Computed values

Randomly placed Ge atoms on Si sites in TiSi2 in Fddd, no. 70 (Si-site fraction 18%, overall site fraction 11.9/100) was studied in GGA-PBEsol, where its typical Ge–Ge NN distance equals 2.87 angstrom, its typical dNN(Ge→Ti) equals 2.56 angstrom, its typical dNN(Ge→Si) equals 2.56 angstrom, its typical Ti–Ti NN distance equals 3.18 angstrom, its typical dNN(Ti→Si) equals 2.54 angstrom and its typical Si–Si NN distance equals 2.51 angstrom.
CH3 adspecies on the Si termination of tetragonal WSi2(112) was studied in rev-vdW-DF2, where its shortest C–Si bond length between adsorbate and surface equals 1.90 angstrom and its intra-adsorbate C–H bond length equals 1.10 angstrom.
SiH2CH3 adsorbed on the Co/Si-terminated CoSi(100) surface was studied in rev-vdW-DF2, where its adsorbate net charge from Bader charge analysis equals 0.10 e, its change in work function due to adsorption of one adsorbate per 1.17 nm² equals -0.24 eV and its highest-frequency harmonic mode of the adsorbate equals 3017 cm⁻¹.
Within TASK on r2SCAN geometries, GaAs (F-43m) at 6.25% Sn occupancy of the Ga site (1.4×10²¹ Sn atoms per cm³) (neutral dopants in a periodic supercell, undoped r2SCAN lattice parameters, without SOC) (remark: the same calculation in HSE06 missed its lab check) is found to have a calculated change in Eg on adding as many electrons to the undoped host in jellium of -0.020 eV.
Within PBE0-D3(BJ)//ωB97X-D3(BJ), the gas-phase bond fission of WFCl4 yielding WFCl3 + Cl (remark: not checked against measurements) is found to have a 0 K bond dissociation energy of 3.08 eV.
Within LAK, Zr2SnC MAX phase in P63/mmc, no. 194 (crystal structure from r2SCAN) is found to have a resistivity–mean free path product for transport along a, constant-λ approximation of 12.3 ×10⁻¹⁶ Ω m², a ρλ along the c axis at constant λ of 23.6 ×10⁻¹⁶ Ω m² and a resistivity times electron mean free path (same λ for all states, from the directional mean of the conductivity) of 14.7 ×10⁻¹⁶ Ω m².
a shorted capacitor of tetragonal (P4mm) PbTiO3 (001) between RuO2-ended SrRuO3(001) electrodes (17 cation planes thick, ending in PbO, cubic perovskite SrRuO3 strained to fit the film, abrupt single-domain model, with Ba in place of all the outermost cations at its top interface, polarized toward the top interface, planes counted from the interface that the polarization points away from) was studied in r2SCAN+rVV10 (remark: not checked against measurements), where its cation–anion polar displacement along the film normal in cation plane 7 equals 0.21 angstrom, its cation–anion polar displacement along the film normal in cation plane 8 equals 0.18 angstrom, its cation–anion polar displacement along the film normal in cation plane 9 equals 0.21 angstrom, its cation–anion polar displacement along the film normal in cation plane 10 equals 0.18 angstrom, its cation–anion polar displacement along the film normal in cation plane 11 equals 0.21 angstrom and its cation–anion polar displacement along the film normal in cation plane 12 equals 0.18 angstrom.
loss of one Cl from SiCl2OC(CH3)(CHC(CH3)(O))* to form SiClOC(CH3)(CHC(CH3)(O))* and Cl* on Si-terminated CoSi2(111) was studied in rev-vdW-DF2 (remark: this method missed its lab check), where its intrinsic activation energy of the surface step, from the adsorbed reactant equals 0.18 eV.
Within ωB97M-V/SMD//B3LYP-D4 with 12 explicit outer waters, the monocation [Fe(C2H4NO2)2(H2O)2]⁺ in water solution (octahedral, sextet, ligand bound by 2 amine N and 2 carboxyl O; ligand, in any protonation state: glycinate) is found to have a summed IAO partial charge of the outer waters of 0.29 e.
Within HSE06 hybrid DFT, Ga on N's site in wurtzite GaN in P63mc (charge -1, spin 1/2, about Cs symmetry, nucleus: Ga with 3 N at 1.94 to 1.99 Å and 1 Ga at 2.22 Å, 2.22 Å from the atom with the most spin, mean of 2 alike) (remark: the isotropic part lacks core polarization) is found to have a ⁶⁹Ga principal hyperfine coupling constant (smallest in magnitude) of 193 MHz, a ⁶⁹Ga A-tensor eigenvalue of intermediate magnitude of 196 MHz and a ⁶⁹Ga A-tensor eigenvalue of largest magnitude of 264 MHz.
a free-standing (011) film of 8 cation layers cut from polar orthorhombic (Pca21) HfO2 (polar axis c, at +1.5% biaxial strain, bare) was studied in HSE06 on r2SCAN+rVV10 geometries (remark: not checked against measurements; it may have no barrier to the lower form; only metastable; the k-mesh can miss a band edge), where its electron affinity of the P+ face measured from the bulk EC equals -0.04 eV and its electron affinity of the P− face measured from the bulk EC equals 1.79 eV.
F on O's site in a stack of amorphous Al2O3 between W(110) electrodes with 6.2 more O per nm² (8.6 Å from the electrode's outer plane at interface 1, in the amorphous Al2O3, at a site bonded to 3 Al, 8.8×10¹³ per cm²) was studied in r2SCAN meta-GGA (remark: one site in one model; a lone defect's would differ; not checked against measurements), where its ΔEf at the gate-electrode Fermi level, F2 and O2 molecules as references equals 0.89 eV.